Relaxed structures from a DFT study of interstitial H at the (110) twin boundary in monoclinic HfO2

They can include metastable forms and reference structures, such as a clean host or a free molecule. Learned potentials proposed many of the starting structures, and made any amorphous part.

A periodic cell (HHf108O216, charge +1), relaxed in r2SCAN:
325
Lattice="9.7484 7.2311 0 -6.1364 7.2311 0 0 0 32.7046" pbc="T T T"
O 3.002 8.018 -0.003
Hf -3.937 6.617 0.08
Hf 1.356 6.617 0.08
Hf 6.653 6.615 0.079
O 1.155 1.072 0.345
O 0.313 8.303 0.344
O 5.61 8.302 0.344
O -2.795 6.25 1.739
O -0.137 6.188 1.709
O 2.499 6.249 1.738
O 5.158 6.188 1.709
O 7.794 6.248 1.739
O 4.317 13.419 1.71
Hf -0.45 0.722 1.816
Hf -1.292 7.954 1.816
Hf 4.004 7.953 1.815
O 2.313 3.153 1.873
O 1.472 10.384 1.873
O 6.768 10.383 1.875
O -0.301 2.802 2.049
Hf -1.404 4.521 2.035
Hf 3.89 4.52 2.034
O -1.143 10.033 2.048
O 4.154 10.034 2.044
Hf 3.049 11.752 2.034
O 1.147 0.977 3.228
O 0.306 8.208 3.228
O 5.6 8.208 3.228
Hf -4.004 6.459 3.447
Hf 1.291 6.459 3.446
Hf 6.585 6.459 3.447
Hf 1.263 2.988 3.604
O -2.31 7.764 3.646
O 2.985 7.764 3.645
O 8.28 7.764 3.646
Hf 0.421 10.219 3.604
Hf 5.716 10.22 3.604
O -2.583 4.705 3.83
O 0.046 4.718 3.792
O 2.712 4.704 3.829
O 5.341 4.718 3.792
O 1.87 11.935 3.829
O 4.499 11.948 3.791
O -0.122 2.529 5.29
O 2.526 2.577 5.258
O -0.964 9.759 5.29
O 1.684 9.807 5.257
O 4.331 9.759 5.289
O 6.979 9.808 5.256
O -3.912 6.82 5.447
O 1.383 6.82 5.446
O 6.678 6.82 5.447
Hf -1.327 4.294 5.505
Hf 3.967 4.293 5.506
Hf 3.126 11.525 5.505
Hf -2.224 8.086 5.669
Hf 3.071 8.086 5.668
Hf 8.367 8.086 5.669
O -1.272 6.306 5.931
O 4.022 6.306 5.931
O 3.182 13.537 5.931
O 0.388 4.542 6.755
O 5.682 4.542 6.754
O 4.841 11.773 6.754
Hf 1.317 2.754 7.023
Hf 0.475 9.985 7.021
Hf 5.771 9.985 7.019
Hf -4.874 6.549 7.217
Hf 0.421 6.548 7.216
Hf 5.716 6.548 7.216
O -2.257 3.992 7.295
O 3.037 3.991 7.297
O 2.194 11.224 7.295
O 0.047 1.084 7.422
O -0.795 8.315 7.423
O 4.5 8.315 7.421
O -3.442 8.27 7.464
O 1.852 8.27 7.463
O 7.148 8.271 7.463
O -3.604 6.115 8.873
O -0.957 6.067 8.916
O 1.69 6.113 8.872
O 4.338 6.066 8.916
O 6.985 6.114 8.872
O 3.496 13.299 8.916
O 1.345 3.163 9.038
O 0.504 10.395 9.036
O 5.801 10.395 9.033
Hf -2.173 7.834 9.112
Hf 3.122 7.833 9.109
Hf 8.417 7.835 9.111
Hf -2.228 4.398 9.303
Hf 3.065 4.397 9.305
Hf 2.224 11.63 9.302
O -1.301 2.609 9.587
O -2.143 9.84 9.586
O 3.153 9.841 9.581
O 0.367 0.847 10.399
O -0.474 8.078 10.397
O 4.821 8.078 10.396
Hf -4.823 6.298 10.658
Hf 0.471 6.297 10.655
Hf 5.766 6.297 10.657
Hf 0.419 2.856 10.822
Hf -0.423 10.088 10.818
Hf 4.873 10.089 10.81
O -3.128 7.556 10.895
O 2.167 7.556 10.89
O 7.462 7.555 10.892
O -0.787 4.624 11.048
O 3.666 11.854 11.046
O -3.436 4.577 11.077
O 1.857 4.574 11.081
O 4.507 4.623 11.05
O 1.016 11.809 11.077
O -0.955 2.422 12.545
O 1.675 2.437 12.505
O -1.796 9.653 12.546
O 0.838 9.673 12.497
O 3.499 9.654 12.539
O 6.133 9.671 12.489
Hf -2.166 4.161 12.719
Hf 3.125 4.159 12.723
O -4.749 6.633 12.69
O 0.547 6.635 12.685
O 5.842 6.634 12.689
Hf 2.285 11.395 12.716
Hf -3.053 7.923 12.89
Hf 2.245 7.923 12.884
Hf 7.545 7.923 12.888
O -2.071 6.172 13.124
O 3.223 6.171 13.123
O 2.389 13.405 13.12
O -0.58 4.359 14.241
O 4.702 4.356 14.25
Hf 4.942 9.857 14.25
O 3.863 11.586 14.243
Hf 0.486 2.628 14.287
Hf -0.356 9.859 14.277
O 1.23 11.228 14.448
O -3.203 3.972 14.461
O 2.09 3.967 14.467
Hf -0.46 6.425 14.506
Hf 4.836 6.423 14.511
Hf 3.993 13.655 14.515
O -0.778 0.966 14.645
O -4.259 8.117 14.627
O 1.038 8.134 14.611
O 6.336 8.132 14.614
O -1.622 8.192 14.642
O 3.678 8.193 14.637
O -2.04 6.058 16.009
O 3.246 6.059 15.999
O 2.398 13.317 15.998
O -4.71 6.267 16.332
O 0.566 6.327 16.327
O 5.866 6.318 16.335
Hf -3.098 7.741 16.264
Hf 2.187 7.732 16.252
Hf 7.477 7.765 16.269
O 0.071 10.004 16.34
O 5.369 9.981 16.314
O 0.924 2.746 16.355
Hf 2.583 4.135 16.424
Hf -2.738 4.156 16.427
Hf 1.699 11.413 16.406
O -1.689 2.477 16.712
O -2.522 9.678 16.721
O 2.747 9.706 16.673
Hf 4.303 10.04 18.036
O 3.216 11.815 18.032
O 1.442 4.513 18.09
O -1.216 4.583 18.085
O 4.078 4.575 18.072
O 0.591 11.748 18.101
O 5.881 11.672 18.147
Hf -0.067 2.812 18.162
O -3.651 7.582 18.228
O 1.644 7.624 18.22
O 6.919 7.638 18.249
Hf -0.903 10.043 18.162
O -0.196 0.718 18.405
Hf -5.223 6.226 18.373
Hf 5.355 6.241 18.38
Hf 0.074 6.253 18.37
O -1.039 7.963 18.407
O 4.245 7.973 18.372
O -1.685 2.544 19.59
O -2.497 9.786 19.589
O 2.824 9.798 19.587
Hf 2.651 4.308 19.797
Hf -2.576 4.363 19.812
H 6.008 9.277 19.782
Hf 1.803 11.521 19.804
O 0.955 2.992 19.99
Hf 8.037 7.729 19.962
Hf -2.601 7.788 19.958
Hf 2.689 7.782 19.957
O 5.448 10.041 19.974
O 0.128 10.213 19.996
O -1.379 6.05 20.148
O 3.909 6.062 20.136
O 3.091 13.24 20.136
O -4.036 6.017 20.182
O 1.244 6.064 20.174
O 6.551 6.057 20.184
O -0.363 0.972 21.632
O -3.869 8.169 21.602
O -1.216 8.224 21.639
O 1.432 8.182 21.61
O 6.726 8.195 21.593
O 4.081 8.235 21.66
O -2.762 3.927 21.798
O 2.553 3.947 21.797
O 1.711 11.179 21.805
Hf -5.292 6.443 21.861
Hf -0.005 6.467 21.864
Hf 5.279 6.453 21.86
Hf 0.877 2.67 22.019
Hf 0.035 9.901 22.027
Hf 5.328 9.869 22.16
O 4.369 11.639 22.233
O -0.09 4.446 22.256
O 5.211 4.446 22.267
O -1.725 6.212 23.101
O 3.566 6.21 23.103
O 2.737 13.432 23.099
Hf -2.662 7.998 23.383
Hf 2.627 7.987 23.39
Hf 7.942 7.982 23.383
Hf -1.762 4.212 23.575
Hf 3.525 4.202 23.576
O -4.372 6.738 23.64
O 0.919 6.754 23.647
O 6.212 6.77 23.638
Hf 2.68 11.431 23.582
O -0.556 2.439 23.75
O 2.093 2.48 23.805
O -1.394 9.671 23.763
O 1.259 9.714 23.813
O 3.908 9.668 23.794
O 6.55 9.706 23.841
O -3.034 4.637 25.226
O 2.258 4.639 25.219
O 1.416 11.874 25.216
O -0.387 4.684 25.253
O 4.908 4.688 25.256
O 4.066 11.915 25.259
O -2.698 7.595 25.386
O 2.599 7.595 25.394
O 7.9 7.587 25.382
Hf 0.827 2.917 25.47
Hf -0.017 10.149 25.473
Hf 5.28 10.155 25.515
Hf -4.413 6.355 25.668
Hf 0.88 6.354 25.672
Hf 6.173 6.357 25.665
O 0.789 0.911 25.918
O -0.052 8.142 25.922
O 5.247 8.145 25.934
O -0.877 2.674 26.735
O -1.717 9.906 26.739
O 3.582 9.91 26.758
Hf -1.816 4.457 27.027
Hf 3.474 4.455 27.021
Hf 2.628 11.692 27.025
O 1.777 3.197 27.238
Hf -1.767 7.897 27.185
Hf 3.527 7.893 27.193
Hf 8.825 7.897 27.186
O 0.938 10.43 27.24
O 6.239 10.432 27.259
O -0.558 6.13 27.389
O 4.734 6.13 27.39
O -3.205 6.18 27.427
O 2.088 6.179 27.43
O 7.382 6.183 27.424
O 3.894 13.363 27.39
O 0.449 1.1 28.881
O -3.024 8.314 28.851
O -0.393 8.331 28.882
O 2.271 8.314 28.854
O 4.903 8.332 28.888
O 7.567 8.315 28.853
O -1.896 4.124 29.042
O 3.396 4.122 29.034
O 2.551 11.36 29.038
Hf -4.474 6.595 29.087
Hf 0.82 6.595 29.089
Hf 6.115 6.595 29.087
Hf 1.695 2.832 29.249
Hf 0.852 10.063 29.25
Hf 6.15 10.062 29.264
O 0.719 4.586 29.462
O 6.012 4.585 29.46
O 5.172 11.816 29.464
O -0.764 6.402 30.595
O 4.529 6.4 30.592
O 3.689 13.633 30.592
Hf -1.843 8.13 30.652
Hf 3.453 8.129 30.655
Hf 8.748 8.129 30.653
O -3.441 6.783 30.816
O 1.855 6.782 30.818
O 7.149 6.782 30.816
Hf -0.887 4.33 30.879
Hf 4.406 4.329 30.875
Hf 3.564 11.562 30.876
O 0.269 2.564 30.977
O 2.902 2.629 30.961
O -0.573 9.795 30.977
O 4.721 9.796 30.982
O 2.061 9.861 30.962
O 7.357 9.859 30.97
O 0.709 4.691 32.342
O 6.003 4.691 32.339
O 5.161 11.924 32.342
Hf 1.761 3.009 32.625
Hf 0.918 10.241 32.625
Hf 6.211 10.242 32.631
O -1.902 4.432 32.684
O 3.394 4.429 32.682
O -2.293 8.019 32.701
O 8.3 8.014 32.701
O 2.551 11.663 32.682

A periodic cell (HHf108O216, charge +1), relaxed in r2SCAN:
325
Lattice="9.7484 7.2311 0 -6.1364 7.2311 0 0 0 32.7046" pbc="T T T"
O -1.826 4.48 0.053
O 3.468 4.482 0.054
Hf -3.872 6.679 0.146
Hf 1.424 6.678 0.148
Hf 6.719 6.678 0.148
O -2.227 8.079 0.071
O 3.069 8.077 0.071
O 8.363 8.078 0.072
O 2.626 11.713 0.053
O 1.22 1.133 0.426
O 0.379 8.363 0.425
O 5.674 8.363 0.426
O -0.069 6.243 1.788
O 5.226 6.242 1.788
O -2.728 6.306 1.808
O 2.566 6.307 1.812
O 7.861 6.307 1.812
O 4.384 13.474 1.786
Hf -0.383 0.777 1.887
O 2.367 3.22 1.945
Hf -1.223 8.008 1.885
Hf 4.071 8.007 1.887
O 1.526 10.451 1.944
O 6.821 10.45 1.944
O -0.247 2.854 2.144
Hf -1.338 4.575 2.103
Hf 3.956 4.576 2.105
O -1.087 10.086 2.143
O 4.207 10.085 2.143
Hf 3.114 11.807 2.103
O 1.219 1.033 3.304
O 0.378 8.264 3.305
O 5.673 8.264 3.305
Hf -3.935 6.512 3.512
Hf 1.36 6.513 3.519
Hf 6.654 6.513 3.521
Hf 1.332 3.043 3.677
O -2.237 7.814 3.721
O 3.059 7.812 3.726
O 8.352 7.813 3.726
Hf 0.489 10.275 3.676
Hf 5.785 10.274 3.675
O -2.512 4.759 3.906
O 0.118 4.775 3.875
O 2.783 4.761 3.909
O 5.412 4.775 3.877
O 1.941 11.99 3.907
O 4.571 12.006 3.873
O 2.599 2.632 5.335
O 1.757 9.862 5.336
O 7.051 9.861 5.335
O -0.049 2.581 5.372
O -0.891 9.814 5.373
O 4.404 9.811 5.372
O -3.84 6.877 5.517
O 1.454 6.877 5.524
O 6.746 6.876 5.527
Hf -1.253 4.348 5.574
Hf 4.04 4.349 5.579
Hf 3.199 11.576 5.573
Hf -2.149 8.139 5.737
Hf 3.145 8.137 5.743
Hf 8.437 8.139 5.743
O -1.201 6.359 6.016
O 4.095 6.36 6.022
O 3.253 13.589 6.011
O 0.463 4.595 6.835
O 5.757 4.596 6.84
O 4.918 11.825 6.832
Hf 1.392 2.807 7.098
Hf 0.55 10.038 7.095
Hf 5.846 10.037 7.093
Hf -4.798 6.603 7.275
Hf 0.499 6.599 7.291
Hf 5.792 6.601 7.298
O -2.177 4.037 7.374
O 3.112 4.046 7.377
O 2.272 11.278 7.374
O 0.123 1.134 7.505
O -3.365 8.325 7.538
O 1.931 8.323 7.547
O 7.224 8.319 7.548
O -0.716 8.368 7.503
O 4.579 8.369 7.509
O -3.509 6.165 8.929
O -0.874 6.119 8.994
O 4.419 6.123 9.005
O 1.772 6.165 8.953
O 7.067 6.17 8.972
O 3.587 13.346 8.995
O 1.424 3.211 9.119
O 0.584 10.446 9.115
O 5.878 10.449 9.116
Hf -2.086 7.889 9.178
Hf 3.2 7.881 9.19
Hf 8.498 7.886 9.192
Hf -2.137 4.444 9.373
Hf 3.144 4.451 9.381
Hf 2.3 11.68 9.374
O -1.216 2.659 9.664
O -2.062 9.893 9.662
O 3.234 9.895 9.671
O 0.443 0.888 10.485
O -0.397 8.129 10.477
O 4.898 8.129 10.496
Hf -4.707 6.342 10.682
Hf 0.553 6.351 10.736
Hf 5.853 6.352 10.752
Hf 0.499 2.908 10.901
Hf -0.351 10.137 10.892
Hf 4.949 10.143 10.887
O -3.05 7.607 10.968
O 2.244 7.609 10.972
O 7.533 7.638 10.987
O -0.706 4.68 11.123
O 4.593 4.677 11.13
O 3.744 11.917 11.137
O -3.356 4.632 11.152
O 1.938 4.62 11.16
O 1.098 11.844 11.162
H 3.312 13.695 12.512
O -0.895 2.503 12.618
O 1.741 2.481 12.592
O -1.729 9.7 12.617
O 0.912 9.71 12.581
O 3.568 9.686 12.616
O 6.196 9.73 12.59
O -4.744 6.703 12.748
Hf 3.205 4.21 12.805
Hf -2.09 4.254 12.807
O 0.631 6.677 12.772
O 5.966 6.682 12.798
Hf 2.345 11.339 12.779
Hf 2.328 7.943 12.979
Hf -2.986 7.994 12.972
Hf 7.547 8.098 12.977
O 2.518 13.482 13.052
O -2.007 6.247 13.199
O 3.327 6.218 13.188
O -0.511 4.422 14.313
O 4.781 4.407 14.318
O 3.928 11.662 14.288
Hf 0.559 2.693 14.38
Hf -0.278 9.918 14.374
Hf 5.003 9.935 14.404
O 2.158 4.037 14.534
O -3.142 4.054 14.537
O 1.315 11.314 14.51
Hf -0.372 6.492 14.608
Hf 4.925 6.475 14.611
O -0.692 0.986 14.669
O -4.159 8.157 14.725
O 1.134 8.189 14.705
O 3.769 8.241 14.712
O 6.417 8.218 14.728
O -1.529 8.256 14.717
Hf 4.127 13.71 14.705
O 2.504 13.357 16.035
O -1.951 6.129 16.082
O 3.341 6.124 16.079
O 0.998 2.805 16.416
O -4.606 6.327 16.431
O 5.972 6.349 16.396
O 0.667 6.352 16.396
Hf -2.989 7.817 16.392
Hf 2.282 7.806 16.369
Hf 7.579 7.809 16.376
O 0.159 10.061 16.408
O 5.438 10.076 16.425
Hf -2.65 4.223 16.511
Hf 2.643 4.217 16.503
Hf 1.795 11.444 16.5
O -1.61 2.528 16.739
O 2.841 9.766 16.747
O -2.446 9.766 16.762
O -1.145 4.613 18.134
O 4.148 4.622 18.136
O 3.3 11.863 18.128
Hf 0.006 2.853 18.238
O -3.782 4.57 18.186
O 1.508 4.565 18.169
Hf -0.837 10.094 18.238
Hf 4.452 10.096 18.248
O 0.667 11.8 18.169
O -3.655 7.709 18.316
O 1.646 7.707 18.302
O 6.944 7.703 18.301
O -0.201 0.754 18.393
Hf 0.108 6.295 18.448
O -1.046 7.995 18.385
O 4.26 8.002 18.403
Hf -5.18 6.29 18.495
Hf 5.401 6.297 18.452
O -1.584 2.601 19.651
O -2.419 9.84 19.657
O 2.867 9.841 19.652
Hf -2.572 4.348 19.881
Hf 2.715 4.351 19.874
Hf 1.869 11.583 19.876
Hf -2.562 7.832 20.035
Hf 2.728 7.827 20.028
Hf 8.024 7.825 20.031
O 1.031 3.025 20.056
O 0.19 10.261 20.058
O 5.482 10.263 20.064
O -1.341 6.11 20.194
O 1.286 6.114 20.239
O 3.952 6.11 20.197
O 6.581 6.115 20.24
O 3.116 13.337 20.204
O -4.004 6.113 20.26
O -0.33 1.053 21.703
O -3.817 8.24 21.681
O 1.477 8.237 21.676
O 6.771 8.236 21.677
O -1.169 8.285 21.703
O 4.123 8.286 21.702
O -2.684 3.999 21.872
O 2.607 4.006 21.869
Hf -5.26 6.522 21.946
Hf 0.036 6.52 21.931
Hf 5.328 6.521 21.932
O 1.767 11.238 21.87
Hf 0.928 2.728 22.095
Hf 0.087 9.96 22.096
Hf 5.38 9.958 22.099
O -0.032 4.505 22.329
O 5.263 4.505 22.33
O 4.424 11.737 22.337
O -1.678 6.272 23.17
O 3.617 6.273 23.171
O 2.776 13.504 23.176
Hf -2.608 8.059 23.454
Hf 2.684 8.059 23.45
Hf 7.978 8.06 23.452
Hf -1.712 4.265 23.647
Hf 3.581 4.266 23.644
Hf 2.74 11.495 23.647
O -4.326 6.821 23.72
O 0.967 6.819 23.713
O 6.261 6.819 23.714
O -0.497 2.501 23.834
O -1.338 9.733 23.834
O 3.955 9.731 23.836
O 2.15 2.546 23.88
O 1.307 9.776 23.879
O 6.603 9.775 23.882
O -2.98 4.702 25.292
O -0.332 4.747 25.328
O 2.315 4.702 25.291
O 4.962 4.747 25.328
O 1.473 11.932 25.292
O 4.121 11.978 25.33
Hf 0.884 2.98 25.541
O -2.637 7.654 25.459
O 2.657 7.654 25.457
O 7.951 7.655 25.458
Hf 0.042 10.212 25.541
Hf 5.336 10.211 25.542
Hf -4.356 6.416 25.738
Hf 0.938 6.417 25.733
Hf 6.233 6.417 25.734
O 0.85 0.974 25.999
O 0.009 8.205 25.997
O 5.303 8.205 25.998
O -0.815 2.737 26.813
O -1.656 9.968 26.814
O 3.638 9.968 26.814
Hf -1.76 4.518 27.088
Hf 3.534 4.518 27.087
Hf 2.692 11.749 27.088
Hf 3.588 7.957 27.25
O 1.84 3.259 27.312
Hf -1.706 7.958 27.251
Hf 8.883 7.958 27.25
O 0.998 10.49 27.312
O 6.293 10.49 27.313
O -3.145 6.241 27.5
O -0.498 6.192 27.463
O 2.149 6.241 27.498
O 4.796 6.192 27.463
O 7.444 6.241 27.498
O 3.955 13.423 27.465
O -2.961 8.375 28.923
O 2.334 8.374 28.923
O 7.628 8.374 28.923
O 0.51 1.16 28.959
O -0.331 8.391 28.959
O 4.964 8.391 28.959
O -1.833 4.184 29.107
O 3.462 4.185 29.107
O 2.621 11.416 29.108
Hf -4.412 6.657 29.154
Hf 0.884 6.657 29.153
Hf 6.178 6.657 29.153
Hf 1.761 2.892 29.316
Hf 0.92 10.123 29.316
Hf 6.215 10.123 29.316
O 0.785 4.646 29.537
O 6.08 4.646 29.537
O 5.238 11.878 29.537
O -0.699 6.461 30.671
O 4.596 6.461 30.671
Hf -1.776 8.19 30.717
Hf 3.519 8.19 30.718
Hf 8.813 8.19 30.718
O 3.756 13.693 30.673
Hf -0.82 4.39 30.941
Hf 4.475 4.39 30.942
O -3.375 6.845 30.888
O 1.919 6.845 30.888
O 7.214 6.845 30.888
Hf 3.634 11.621 30.942
O 2.972 2.689 31.031
O 2.131 9.92 31.031
O 7.426 9.92 31.031
O 0.338 2.623 31.054
O -0.504 9.854 31.054
O 4.791 9.854 31.054
O 0.78 4.751 32.416
O 6.075 4.751 32.416
O 5.234 11.982 32.416
Hf 1.83 3.068 32.69
Hf 0.988 10.299 32.689
Hf 6.284 10.298 32.689

A periodic cell (HHf108O216, charge +1), relaxed in r2SCAN:
325
Lattice="9.7484 7.2311 0 -6.1364 7.2311 0 0 0 32.7046" pbc="T T T"
O -1.835 4.356 0.034
O 3.46 4.356 0.034
O 2.618 11.587 0.034
Hf -3.989 6.627 0.086
Hf 1.307 6.627 0.086
Hf 6.601 6.627 0.086
O -2.372 8.078 0.052
O 2.924 8.077 0.052
O 8.218 8.078 0.052
O 1.084 1.075 0.374
O 0.243 8.305 0.373
O 5.538 8.305 0.374
O -2.845 6.236 1.745
O -0.182 6.165 1.739
O 2.45 6.236 1.747
O 5.113 6.165 1.738
O 7.745 6.236 1.745
O 4.272 13.396 1.738
Hf -0.502 0.703 1.857
O 2.218 3.181 1.91
Hf -1.343 7.933 1.857
Hf 3.951 7.933 1.858
O 1.377 10.411 1.909
O 6.672 10.411 1.909
Hf -1.454 4.504 2.09
Hf 3.84 4.504 2.09
Hf 2.999 11.735 2.088
O -0.407 2.763 2.178
O -1.248 9.994 2.177
O 4.046 9.994 2.178
O 1.115 0.96 3.252
O 0.274 8.191 3.251
O 5.569 8.191 3.251
Hf -4.055 6.431 3.472
Hf 1.24 6.431 3.474
Hf 6.534 6.43 3.472
Hf 1.195 2.969 3.648
Hf 0.353 10.199 3.645
Hf 5.649 10.199 3.646
O -2.347 7.707 3.696
O 2.948 7.706 3.698
O 8.242 7.707 3.696
O -0.018 4.711 3.85
O 5.277 4.71 3.849
O 4.436 11.942 3.848
O -2.65 4.69 3.883
O 2.645 4.69 3.884
O 1.804 11.922 3.882
O -0.185 2.499 5.343
O 2.463 2.551 5.306
O -1.027 9.729 5.342
O 4.269 9.729 5.341
O 1.622 9.78 5.302
O 6.917 9.781 5.304
O -3.994 6.806 5.483
O 1.299 6.807 5.485
O 6.595 6.807 5.483
Hf 3.06 11.496 5.546
Hf -1.395 4.265 5.552
Hf 3.899 4.265 5.552
Hf -2.293 8.055 5.711
Hf 3.002 8.056 5.713
Hf 8.298 8.056 5.71
O -1.354 6.273 6.004
O 3.94 6.273 6.002
O 3.1 13.504 6.001
O 0.32 4.513 6.81
O 5.615 4.512 6.806
O 4.773 11.743 6.808
Hf 1.249 2.724 7.072
Hf 0.405 9.951 7.065
Hf 5.702 9.954 7.068
O -2.329 3.961 7.348
O 2.966 3.962 7.35
Hf -4.942 6.519 7.257
Hf 0.352 6.519 7.261
Hf 5.645 6.519 7.256
O 2.125 11.188 7.341
O -0.021 1.055 7.479
O -3.513 8.237 7.512
O 1.782 8.237 7.513
O 7.078 8.239 7.511
O -0.865 8.285 7.48
O 4.43 8.287 7.481
O -3.681 6.084 8.93
O 1.611 6.087 8.937
O 6.908 6.08 8.923
O -1.03 6.041 8.976
O 4.261 6.043 8.973
O 3.423 13.275 8.969
O 1.276 3.119 9.098
O 0.434 10.348 9.088
O 5.731 10.351 9.094
Hf -2.249 7.799 9.155
Hf 3.045 7.804 9.16
Hf 8.345 7.804 9.15
Hf 2.153 11.595 9.335
Hf -2.299 4.364 9.352
Hf 2.991 4.363 9.354
O -1.365 2.581 9.633
O -2.211 9.808 9.632
O 3.085 9.812 9.635
O 0.255 0.806 10.508
O -0.586 8.036 10.502
O 4.711 8.041 10.504
Hf -4.903 6.268 10.712
Hf 0.393 6.269 10.72
Hf 5.68 6.266 10.705
Hf 0.337 2.83 10.883
O -3.239 7.561 10.931
O 2.063 7.562 10.938
O 7.353 7.554 10.918
Hf -0.508 10.056 10.869
Hf 4.796 10.063 10.874
O -3.507 4.545 11.124
O 1.784 4.545 11.13
O -0.863 4.595 11.11
O 4.429 4.588 11.1
O 0.943 11.768 11.111
O 3.589 11.824 11.095
O -1.044 2.444 12.621
O 1.582 2.437 12.583
O -1.877 9.676 12.632
O 0.738 9.657 12.568
O 3.418 9.697 12.642
O 6.036 9.67 12.572
O 5.833 6.517 12.744
Hf 2.168 11.374 12.731
Hf -2.278 4.142 12.78
Hf 3.018 4.141 12.779
O -4.766 6.517 12.761
O 0.532 6.553 12.771
Hf -3.093 7.878 12.921
Hf 2.199 7.888 12.932
Hf 7.506 7.874 12.902
O -2.077 6.146 13.135
O 3.21 6.143 13.135
O 2.385 13.363 13.135
Hf 0.433 2.611 14.392
Hf -0.417 9.842 14.376
Hf 4.901 9.818 14.384
O 1.051 11.318 14.441
O -3.405 4.079 14.498
O 1.908 4.075 14.499
O -0.795 4.279 14.521
O 4.501 4.276 14.527
Hf -0.506 6.398 14.588
Hf 4.794 6.389 14.571
O -4.304 8.106 14.598
O 3.645 8.139 14.634
O 6.287 8.117 14.561
O -1.649 8.153 14.647
O 1.002 8.156 14.639
O 8.931 8.153 14.636
O 3.623 11.488 14.63
Hf 3.941 13.645 14.585
O -2.123 6.097 16.036
O 3.175 6.08 16.048
O 2.295 13.357 16.058
Hf 2.011 11.301 16.223
Hf -3.171 7.777 16.28
Hf 2.156 7.763 16.295
Hf 7.393 7.853 16.266
O 1.147 2.595 16.413
Hf -2.552 4.116 16.378
Hf 2.735 4.103 16.375
O -4.822 6.418 16.393
O 0.489 6.41 16.394
O 5.717 6.505 16.402
O 5.643 9.778 16.418
O 0.326 9.982 16.469
O -1.473 2.437 16.691
O -2.338 9.64 16.683
O 2.998 9.621 16.698
H 7.566 5.675 17.802
O -3.703 4.501 18.046
O 0.942 12.07 17.98
O 1.596 4.507 18.056
O 4.263 4.539 18.073
O -1.08 4.557 18.066
O 3.414 11.785 18.054
Hf 0.075 2.786 18.2
Hf -0.839 9.929 18.189
Hf 4.547 10.042 18.195
O -3.537 7.574 18.26
O 1.743 7.594 18.268
O 7.067 7.551 18.252
Hf -5.14 6.236 18.443
Hf 0.158 6.204 18.446
Hf 5.367 6.278 18.459
O -0.928 7.933 18.522
O -0.049 0.742 18.555
O 4.382 8 18.559
O -1.574 2.543 19.576
O -2.431 9.754 19.591
O 2.903 9.792 19.598
Hf -2.535 4.294 19.805
Hf 2.758 4.293 19.814
O 0.225 10.353 19.914
Hf 1.969 11.527 19.85
O 1.039 3.048 20.03
Hf -2.527 7.738 20.013
Hf 2.773 7.78 20.006
Hf 8.078 7.777 20.007
O 5.507 10.268 20.027
O -3.956 6.036 20.227
O -1.296 6.011 20.183
O 1.337 6.038 20.227
O 3.972 6.031 20.172
O 6.612 6.063 20.223
O 3.154 13.256 20.178
O -3.79 8.184 21.644
O -1.129 8.249 21.646
O 1.498 8.21 21.626
O 6.804 8.199 21.647
O -0.293 1.006 21.677
O 4.158 8.241 21.675
O -2.624 3.93 21.818
O 2.669 3.925 21.816
O 1.822 11.164 21.817
Hf -5.224 6.471 21.905
Hf 0.07 6.47 21.893
Hf 5.368 6.478 21.895
Hf 0.114 9.926 22.034
Hf 0.961 2.688 22.058
Hf 5.421 9.918 22.058
O 0.025 4.467 22.338
O 5.309 4.462 22.302
O 4.467 11.692 22.324
O -1.658 6.233 23.122
O 3.634 6.226 23.127
O 2.796 13.454 23.132
Hf -2.586 8.015 23.421
Hf 2.707 8.014 23.416
Hf 8.005 8.014 23.421
Hf -1.692 4.223 23.606
Hf 3.603 4.222 23.604
Hf 2.765 11.452 23.619
O -4.306 6.778 23.686
O 0.988 6.788 23.677
O 6.285 6.773 23.68
O -0.479 2.455 23.804
O 2.171 2.501 23.846
O -1.314 9.686 23.782
O 1.313 9.742 23.821
O 3.97 9.685 23.807
O 6.622 9.733 23.848
O -2.964 4.658 25.257
O -0.317 4.701 25.298
O 2.331 4.657 25.253
O 4.979 4.697 25.29
O 1.49 11.882 25.259
O 4.135 11.93 25.297
O -2.627 7.614 25.425
O 2.666 7.619 25.423
O 7.962 7.61 25.427
Hf 0.895 2.934 25.501
Hf 0.054 10.164 25.498
Hf 5.35 10.164 25.503
Hf -4.347 6.373 25.702
Hf 0.947 6.374 25.696
Hf 6.242 6.372 25.699
O 0.855 0.927 25.962
O 0.012 8.158 25.956
O 5.309 8.156 25.961
O -0.794 2.694 26.799
O -1.636 9.926 26.792
O 3.661 9.926 26.801
Hf -1.752 4.471 27.056
Hf 3.541 4.469 27.054
Hf 2.7 11.7 27.06
Hf -1.7 7.911 27.224
Hf 3.595 7.91 27.223
Hf 8.89 7.91 27.224
O 1.859 3.198 27.268
O 1.016 10.426 27.268
O 6.314 10.428 27.269
O -0.498 6.148 27.428
O 4.796 6.144 27.426
O 3.955 13.376 27.43
O -3.146 6.196 27.464
O 2.147 6.196 27.459
O 7.442 6.193 27.463
O 0.513 1.09 28.934
O -2.956 8.312 28.901
O -0.329 8.322 28.932
O 2.339 8.311 28.901
O 4.965 8.321 28.933
O 7.634 8.311 28.901
O -1.865 4.166 29.08
O 3.43 4.166 29.078
Hf -4.407 6.6 29.123
Hf 0.888 6.601 29.121
Hf 6.182 6.6 29.122
O 2.587 11.397 29.081
Hf 1.741 2.848 29.27
Hf 0.899 10.078 29.27
Hf 6.195 10.078 29.271
O 0.746 4.591 29.482
O 6.04 4.59 29.482
O 5.198 11.821 29.483
O -0.665 6.427 30.721
O 4.63 6.426 30.722
Hf -1.799 8.131 30.71
Hf 3.496 8.131 30.709
Hf 8.791 8.131 30.71
O 3.789 13.658 30.724
Hf -0.844 4.336 30.916
Hf 4.45 4.335 30.916
O -3.354 6.742 30.853
O 1.94 6.742 30.852
O 7.236 6.742 30.852
Hf 3.609 11.566 30.917
O 0.307 2.573 31.002
O 2.945 2.632 30.967
O -0.535 9.803 31.002
O 4.761 9.803 31.002
O 2.103 9.862 30.967
O 7.398 9.862 30.967
O 0.768 4.672 32.369
O 6.063 4.671 32.369
O 5.222 11.902 32.37
Hf 1.802 2.98 32.637
Hf 0.96 10.21 32.636
Hf 6.256 10.21 32.637
